Computed values

GGA-PBE gives Sc2Cr4Ge5 (Ibam) a lattice constant a of 7.763 Å, a lattice constant b of 16.51 Å and a lattice constant c of 5.066 Å. r2SCAN+rVV10 predicts that MgSn2O3 (C2/m, #12) (biaxial ε_∥ = -3%, (001) plane) has a theoretical smallest direct gap of 2.044 eV. r²SCAN gives Nb5Pb (Cmmm, #65) (sheared by +1.2% between the [001] and [100] axes) a theoretical band gap of 0.00 eV. In the lab, PbSiO3 (P2/c) shows a formation enthalpy of -273.83 kcal/mol (alamosite). LDA gives PbSiO3 (P2/c) (remark: doubtful: it includes the strain energy of another functional's geometry) an energy of formation of -2.51 eV per atom. SevenNet-0 (machine-learned potential) predicts that CeLuK2F8 (P4/mmm, #123) (remark: without LO-TO splitting) has a top optical phonon of 418 cm⁻¹. HSE06 predicts that TiW2 (P63/mmc, #194) has an energy of formation of 0.09 eV per atom. AM05 gives Rh4CoPtAl6 (P4/mmm, #123) (remark: doubtful: it includes the strain energy of another functional's geometry) an energy of formation of -0.96 eV per atom. GGA-PBEsol predicts that La2Fe3ZnSb4 (P-4m2) has a volume of 20.4 Å³ per atom.